Computed values

Crystal  Case  Theory  Remark  Result
free-standing (011) slab of polar orthorhombic (Pca21) ZrO2 with 12 cation layers  polar direction c, 38 Å² surface cell with 1 H⁺ attached to the negative face and 1 OH⁻ to the positive face  one-shot HSE06 on r²SCAN+rVV10 orbitals and geometries  not checked against measurements; sensitive to the arrangement of H; the k-mesh can miss a band edge  surface ionization energy at the positive end of the polarization 7.66 eV; ionisation energy at the polarisation's negative face 6.40 eV; χ (P⁺ surface) 2.78 eV; Eea (negatively polarised face) 1.52 eV; computed bandgap energy (counting any surface states) 4.88 eV
free-standing (100) slab of polar orthorhombic (Pca21) Hf0.5Zr0.5O2 with 4 cation layers  polar axis: c, ordering: alternate Hf and Zr planes, adsorbate loading per face: 2 H2O per 26 Å²  one-shot HSE06 on r²SCAN+rVV10 orbitals and geometries  not checked against measurements; sensitive to the arrangement of H; the k-mesh can miss a band edge  surface ionization energy at the positive end of the polarization 6.93 eV; ionisation energy at the polarisation's negative face 7.24 eV; χ (P⁺ surface) 1.10 eV; Eea (negatively polarised face) 1.41 eV; computed bandgap energy (counting any surface states) 5.82 eV
unsupported 6-cation-layer HfO2 (110) slab cleaved from the tetragonal P42/nmc phase  indexed with a = 3.6 Å, b = 3.6 Å, c = 5.2 Å, clean slab biaxially strained by -3%  r²SCAN+rVV10  not checked against measurements; it may have no barrier to the lower form; only metastable; the k-mesh can miss a band edge  ionization energy averaged over both surfaces 7.93 eV; electron affinity averaged over both surfaces 3.69 eV; computed bandgap energy (counting any surface states) 4.24 eV